Computed values

At the r²SCAN+rVV10 level, a polar o-phase (Pca21) HfO₂ (001) film with 4 layers of metal ions and vacuum on both sides (polar axis: c, in-plane lattice: relaxed, areas: as cut, surfaces: bare, face labels: by as-cut polarization) (remark: not checked against measurements) shows a relative energy of the parent bulk polymorph, referenced to bulk monoclinic P21/c of 44.8 meV per cation.

At the HSE06 ΔSCF on r²SCAN geometries level, amorphous In-Ga-Zn oxide (In:Ga:Zn = 1:4:1) (defect-free, quenched sample 1) (remark: such values missed their lab check; a learned potential made the glass) shows a change in the mean O 1s − In 3d binding energy difference relative to crystalline In₂O₃ of 0.22 eV, a shift of the average ΔBE (O 1s − Ga 2p) from its value in crystalline β-Ga₂O₃ of -0.12 eV and a change in the mean O 1s − Zn 2p binding energy difference relative to crystalline ZnO of -0.31 eV.

At the ωB97M-V//ωB97X-D3(BJ) level, formation of the O⁺ fragment ion from gaseous OsOCl⁺ by neutral loss of OsCl (remark: not checked against measurements; a ground state's spin is unsure) shows a D(0 K) of 10.21 eV.

At the HSE06 level, P substituting for Si next to P substituting for Si (PSi–PSi) in β-Si₃N₄ (charge -1, spin 1/2, about C1 symmetry, nucleus: N with 2 Si at 1.64 Å, 2.45 Å from the atom with the most spin) (remark: this charge is never the stable one) shows an isotropic ¹⁴N hfcc of 35.6 MHz, a dipolar hyperfine coupling T of ¹⁴N (A∥ = A_iso + 2T) of 4.49 MHz, a ¹⁴N nuclear quadrupole coupling constant of -1.36 MHz, an asymmetry parameter of the electric-field-gradient (EFG) tensor of 0.51, a net spin within the atom's Voronoi cell of 0.102 electrons and a local s-channel spin population (PAW-sphere projection) of 0.012 electrons.

According to optB88-vdW//rev-vdW-DF2, dissociation of adsorbed SiCl₂CH₃ into SiClCH₃* and Cl* on Si-terminated TaSi₂(10-12) (remark: not checked against measurements) has an energy change of the surface reaction, each species adsorbed on its own of -0.25 eV.

According to ωB97X-D3(BJ), gaseous GeHFCl⁻ (singlet, anion of: chlorofluorogermyl radical) has a ZPVE of 0.260 eV.

At the a mean-field microkinetic model on rev-vdW-DF2 (worse than guessing on published processes) level, thermal ALD of NiSi on Ni/Si-terminated NiSi(111) from Ni(iPr-amd)2, then Si2Cl6, then H2 (doses: 10 Pa for 2 s then 100 Pa for 10 s then 100 Pa for 10 s, with 5 s purges, iPr-amd: N,N'-diisopropylacetamidinate) (remark: this model missed its lab check; growth from the precursor alone may be false; the precursor already loosens a ligand as it lands; the model has no sink for the precursor's carbon, so any that stays limits growth; no growth of NiSi, with solid C favoured; that may be false, as this functional puts deposition too far uphill; not yet steady) shows a net Ni GPC at 100 °C of 0.0083 atoms/nm², a net Si GPC at 100 °C of 0.0080 atoms/nm², a net Ni GPC at 200 °C of 0.00 atoms/nm², a net Si GPC at 200 °C of 0.011 atoms/nm², a net Ni GPC at 300 °C of 0.033 atoms/nm² and a net Si GPC at 300 °C of 0.014 atoms/nm².

At the PBEsol (partly with r²SCAN force constants) + T-matrix and Boltzmann transport level, Ta substituting for Si (TaSi) in zinc-blende Ge₀.₅Si₀.₅ (ordered model, charge +1, Ta relaxed off the site, like an interstitial beside a vacancy, no free-carrier scattering, 1e20 defects/cm³, 300 K, relaxation-time approximation) (remark: the same calculation in r2SCAN missed its lab check on dopants that give free carriers; from a small supercell, whose images affect the defect strongly; the real, disordered material conducts heat much less well; the force constants are rough) shows a frequency below which phonons carry 50% of the heat of 0.80 THz and a phonon mean free path Λ corresponding to a normalized cumulative thermal conductivity of 50% of 1400 nm.

According to transition-state theory on RPBE with r²SCAN+rVV10's prefactor, Cu/Cu(100), single adatom at a close-packed step with alternating Cu and Zn edge atoms (remark: the same calculation in r2SCAN+rVV10 missed its lab check on barriers; the added element's arrangement is assumed; the prefactor is assumed, and may be tenfold off) has an exchange rate per path for step descent at 25 °C of 7.2e+06 s⁻¹, an exchange rate per path for step descent at 100 °C of 1e+08 s⁻¹, an exchange rate per path for step descent at 250 °C of 2e+09 s⁻¹ and an exchange rate per path for step descent at 400 °C of 1.1e+10 s⁻¹.

According to r²SCAN+rVV10, a surface Ga atom (bonded to 4 O, and to N of the adsorbate; 2.0 Å below the adsorbate-free surface's top heavy atom) beside intact adsorbed Hf(NMe2)4 on bare amorphous InGaZnO₄ substrate (surface coverage 0.86 nm⁻²) (remark: one small patch, and a learned potential made the glass; partly dissociated, with a bond stretched by over 18%) has a Ga-O bond length (min) of 1.84 Å, a longest Ga–O bond of 2.02 Å and a d(Ga–N_ads) of 2.05 Å.

At the optB88-vdW//rev-vdW-DF2 level, the reaction Mo(NH)(OH)* → Mo(OH)* + NH* on Mo/N-terminated β-Mo2N(001) (remark: this method puts whole depositions too far uphill) shows an energy change of the surface reaction, each species adsorbed on its own of 0.74 eV.

According to B3LYP-D4/C-PCM with 12 explicit outer waters, the [Co(C₂H₃O₂)₂(H₂O)₄] species in an aqueous medium (octahedral, quartet, ligand bound by 2 carboxyl O; ligand, in any protonation state: acetate) has an average bond distance between Co and the carboxyl O of the ligand of 2.127 Å, a Co–water bond distance (avg.) of 2.141 Å, a no. of H-bonds donated to outer H₂O of 6 and a hydrogen-bond number NHB (donor: outer waters, acceptor: solute) of 8.

According to r²SCAN, a substrate-free layer, 1.71 nm thick, parallel to the (0001) plane of Ru (P6₃/mmc) (thickness: 8 atomic layers, adsorbate: O (ordered, top side only), coverage: 7.9 atoms/nm²) has a N(EF) per atom of the conductor of 0.886 states/(eV atom).

At the rev-vdW-DF2 level, atomic H adsorbed on N-terminated ε-TaN(10-11) (remark: this method missed its lab check) shows a formation energy w.r.t. H₂ gas of -0.96 eV.

According to PBEsol, a vacancy (VNb) in Nb (remark: this method makes the host too soft in shear; this method missed its lab check) has a change in defect formation energy at -1.5% volumetric strain under hydrostatic deformation of -141 meV, a change in defect formation energy at +1.5% volumetric strain under hydrostatic deformation of 128 meV, a change in defect formation energy at -2% biaxial strain in the (110) plane of -178 meV, a change in defect formation energy at +2% biaxial strain in the (110) plane of 23 meV, a formation energy relative to the unstrained crystal at -1% strain under [100] uniaxial stress of -36 meV and a formation energy relative to the unstrained crystal at +1% strain under [100] uniaxial stress of 20 meV.

According to r²SCAN+rVV10, the reaction NH2* + H* → NH3(g) (recombinative desorption) at two neighbouring top atoms (Ga-NH2 and Ga-H) on otherwise hydrogen-covered GaN (0001) face with a single Mg atom incorporated at the closest equivalent outermost-layer site not directly bonded to the reaction center (H on 3 of every 4 surface atoms, 1.05 nm² slab cell) (remark: the surface rearranged as it relaxed) has a ΔZPE‡ of -0.09 eV and a change in zero-point energy on reaction to the separated products of 0.03 eV.

According to ωB97X-D3(BJ), gaseous Ni(CO)3(SMe2)⁺ (doublet, cation of: tricarbonyl(dimethyl sulfide)nickel) has a maximum bond angle θ(C-Ni-S) of 131 degrees.

According to PBEsol, the 16-formula-unit anatase TiO₂ cell containing 1 Be_Ti and 2 F_O (lowest-energy config. found, stress σ = 0, s.g. P1, ideal anatase axes a ≤ b) (remark: the same calculation in PBEsol on the r2SCAN+rVV10 structure missed its lab check) has an electronic contribution to the permittivity along a of 6.38, an ε∞ along b of 6.46 and a clamped-ion dielectric constant in the c direction of 5.77.

According to r²SCAN-D4//ωB97X-D3(BJ), the formation of the CO⁺/Co(NO)(N₂)⁻ ion pair in electron collisions with free Co(CO)(NO)(N₂) molecules (remark: not checked against measurements) has a thermochemical threshold at 0 K of 14.25 eV.

According to r²SCAN+rVV10, the reaction Si2H6(g) → Si2H5* + H* (dissociative adsorption) at the two atoms of one dimer (bare Si and bare Si) on clean Si(001)-2×1, strained by +3.0% in its plane (2.51 nm² cell) has a d(Si–Si) at the TS (bond formed) of 2.88 Å, a d(H–Si) at the TS (bond formed) of 1.61 Å, a R(Si-H) in the transition-state geometry, bond broken of 1.70 Å and a lower bound on the imaginary frequency of the transition state of 110 cm^-1.

At the PBEsol ΔSCF on r²SCAN geometries level, an O atom (bonded to 3 Hf at 2.13 to 2.25 Å and 1 Ti at 2.31 Å; 2.4 Å into the amorphous HfO2 from the electrode's outer plane) in a stack of amorphous HfO₂ sandwiched between Ti₃AlC(001) electrodes (remark: atoms' shifts narrowly missed their lab check; one small model of the interface; the stack's own moments are left out; the oxide's binding energies are probably too high) shows a Fermi-level-referenced O 1s binding energy (calibrated with one measured line) of 531.44 eV.

According to HSE06, N substituting for O next to a Mg vacancy (NO–VMg) in MgO (global-minimum configuration found for each charge state) (remark: not checked against measurements) has a relaxation volume in charge state +1 with the Fermi level at the valence band maximum of 7.9 Å^3 and a relaxation volume ΔV_rel of the +1 charge state, Fermi energy at the conduction band edge of 18.2 Å^3.

At the ωB97M-V/SMD//B3LYP-D4 level, OH⁻-induced rupture of the Si–Si bond in the model SiGeSn cluster Si(SiH₃)(SnH₃)(OH)-SiH₃ in water (3 additional explicit water molecules, 1 M etchant, associative mechanism) (remark: this method missed its lab check; the change with temperature is unreliable) shows a Δ‡G at 80 °C (greatest increase from the reactants or any preceding local minimum) of 51.0 kJ mol⁻¹ and a lg(k/s⁻¹) per bond from Eyring theory at 80 °C and c(etchant) = 1 mol/L of 5.3.

According to r²SCAN-D4//ωB97X-D3(BJ), the formation of the SF⁺/F⁻ ion pair in electron collisions with free SF₂ molecules (remark: not checked against measurements) has a thermochemical threshold at 0 K of 10.54 eV.

At the CCSD(T)//PBE0-D3(BJ) level, the gas-phase reaction CF3CHCHC(CF3)O → CF2CCHC(CF3)O + HF (remark: not checked against measurements) shows a ΔrH(298 K) of 188.8 kJ mol⁻¹.

At the RPBE//rev-vdW-DF2 level, the reaction NH* + O* → OH* + N* on Si-terminated tetragonal WSi2(112) (remark: not checked against measurements; the surface itself rearranges) shows an energy change of the surface reaction, each species adsorbed on its own of -0.24 eV.

According to r²SCAN, TiSi2-type TiGe₂ (a < b < c axis setting) (remark: not checked against measurements) has a ρ₀λ product along a (constant mean free path approximation) of 12.8 ×10⁻¹⁶ Ω m², a ρλ along the b axis at constant λ of 14.8 ×10⁻¹⁶ Ω m², a ρλ along the c axis at constant λ of 15.4 ×10⁻¹⁶ Ω m² and an orientation-averaged ρ₀λ figure of merit in the constant-mean-free-path approximation of 14.2 ×10⁻¹⁶ Ω m².

According to B2GP-PLYP-D3(BJ)//ωB97X-D3(BJ), the gas-phase dissociative ionization e⁻ + InMe2(OMe) → InMe(OMe)⁺ + CH3 + 2 e⁻ (remark: not checked against measurements) has a thermochemical threshold at 0 K of 9.09 eV.

According to r²SCAN+rVV10, the reaction Si-O + HF → Si-F + H-O of one molecule with one Si-O bond in glassy Zn₂SiO₄ (one scissile bond (1.64 Å, chosen for a low TS), attacked Si center bound to 4 O, leaving-group O to 1 Si and 2 Zn at 108° and 125° to the scissile bond) (remark: barely checked against measurements; a learned potential made the glass; other bonds change too; probably about 0.2 eV too low, to judge by coupled cluster on molecules; the search is unsure in glasses with a metal; includes a lasting rearrangement of the glass; a higher saddle may lie on the way) has an ETS (vs. free gas + empty glass) of -0.41 eV.

According to PBEsol on HSE06 geometries, Co at an interstitial site (Coᵢ) in 4H-SiC (4H polytype, charge 0, spin 1/2, about Cs symmetry, nucleus: C with 4 Si at 1.84 to 1.97 Å and 1 Co at 2.03 Å, 2.03 Å from the atom with the most spin) (remark: this charge is never the stable one) has an isotropic ¹³C hyperfine coupling constant of 2.26 MHz, a dipolar ¹³C hyperfine coupling constant T (A∥ = a_iso + 2T) of -2.13 MHz and a net spin within the atom's Voronoi cell of 0.029 electrons.

According to r²SCAN, P substituting for Al at the coincidence interface of Al3Sc(111) with Ta-terminated WC-type TaN(0001) (substituting for Al 3.6 Å from the interface plane, one solute atom per 0.87 nm², matched at 1:4 surface cells, rotated by 0°, TaN strained by -1.6% and -1.6%) (remark: not checked against measurements; an idealized interface, with no sites tried inside the TaN) has an E_seg relative to a substitutional site in bulk Al₃Sc (negative if bound) of -0.36 eV.

At the ωB97M-V//ωB97X-D3(BJ) level, the dissociative (e,2e) reaction of gas-phase In(SiCl₃)Cl₂ leading to neutral In(SiCl₃)Cl and the Cl⁺ ion (remark: not checked against measurements) shows a thermochemical threshold at 0 K of 16.82 eV.